[r2SCAN with HSE06 band edges] 3C-SiC (F-43m), Cu on Si's site: transition level ε(0/+) measured from the VBM = 0.29 eV, transition level ε(0/+) measured down from the CBM = 1.94 eV, transition level ε(−/0) measured from the VBM = 1.59 eV, transition level ε(−/0) measured down from the CBM = 0.64 eV, transition level ε(2−/−) measured from the VBM = 2.21 eV, transition level ε(2−/−) measured down from the CBM = 0.02 eV
[HSE] monoclinic Ca₃AlN₃ (P2₁/c), Al-on-N antisite, reduced coordinates (0.34, 0.07, 0.68), position 4e: transition level ε(3+/4+) measured from the VBM = 1.58 eV, transition level ε(3+/4+) measured down from the CBM = 2.06 eV, transition level ε(+/3+) measured from the VBM = 2.18 eV, transition level ε(+/3+) measured down from the CBM = 1.46 eV, transition level ε(2−/−) measured from the VBM = 2.89 eV, transition level ε(2−/−) measured down from the CBM = 0.75 eV